Computed values

HfO2(001) (monoclinic, aminated, 3.8 bridging NH2 + 3.8 bridging OH per nm²), N atom (bonded to 2 C, and to Hf of the surface) of intact adsorbed pyridine, surface concentration Γ = 0.95 nm⁻² / PBEsol ΔSCF on r2SCAN+rVV10 geometries (remark: its lab check passed, but had no case like this; the surface is metastable, as it has a lower form) / BE(N 1s) relative to E_vac of the surface prior to adsorption (single-line experimental calibration): 404.49 eV
pristine W(110), N atom (in NH2; bonded to 2 H, and to 2 W of the surface) of the adsorbed product of the step NH3 → NH2* + H* (NH3 dissociates at a bond to H), surface concentration Γ = 0.88 nm⁻² / r2SCAN ΔSCF on r2SCAN+rVV10 geometries (remark: its lab check passed, but had no case like this; the product may have lower forms) / N 1s core-level binding energy relative to EF (calibrated against one experimental peak): 398.21 eV